crystal & system & theory & remark & energy of the uncleaved crystal above the bulk monoclinic phase (space group P21/c) [meV per cation] \\
\hline
a free-standing (110) film of 8 cation layers cut from cubic (Fm-3m) HfO2 & with 2 H2O taken up on each face per 36 Å² cell & LDA on r2SCAN+rVV10 geometries & not checked against measurements & 166.0 \\
a free-standing (101) film of 8 cation layers cut from polar orthorhombic (Pca21) ZrO2 & polar axis c, with 3 NH3 taken up on each face per 37 Å² cell & r2SCAN+rVV10 & not checked against measurements & 34.8 \\
substrate-free Hf₀.₅Zr₀.₅O₂ film 2 cation layers thick, cut parallel to the (001) plane of the tetragonal P42/nmc crystal & indexed on a 3.6 × 3.6 × 5.2 Å cell, Hf and Zr in alternate planes, in-plane lattice relaxed, with areas as cut, bare, held to its symmetry & LDA on r2SCAN+rVV10 geometries & not checked against measurements & 84.5 \\